DFT results

- ThAu$_{2}$Al$_{2}$ in P4/nmm, neutral gold vacancy defect ($\mathrm{v_{Au}}$) (4-fold site), 30-atom supercell: r²SCAN average DOS within approximately ±0.4 eV of the Fermi level 0.438 states/eV per atom
- HfZr$_{2}$Ni$_{3}$Al$_{3}$ in Amm2: LDA average DOS within approximately ±0.4 eV of the Fermi level 0.542 states/eV per atom
- Rh4SrBaGe4 in C2/m, neutral vacant germanium site (VGe) (site 2 of 2), supercell size: 30 atoms: WC average DOS within approximately ±0.4 eV of the Fermi level 0.376 states/eV per atom
- Be$_{2}$Cu in Fd$\bar{3}$m, palladium-for-copper substitution ($\mathrm{Pd_{Cu}}$), 25% Pd-doped: r²SCAN average DOS within approximately ±0.4 eV of the Fermi level 0.169 states/eV per atom
- HfZrCN in R3m, S substituting for C, 1 in 7: r²SCAN average DOS within approximately ±0.4 eV of the Fermi level 0.232 states/eV per atom
- Ta$_{2}$NbWAl$_{12}$ in Pmmm: GGA-PBEsol average DOS within approximately ±0.4 eV of the Fermi level 0.243 states/eV per atom
- TiMoN in P3m1: r²SCAN average DOS within approximately ±0.4 eV of the Fermi level 0.447 states/eV per atom
- Zr$_{3}$Ta$_{4}$C$_{7}$ in C2/m: LAK average DOS within approximately ±0.4 eV of the Fermi level 0.260 states/eV per atom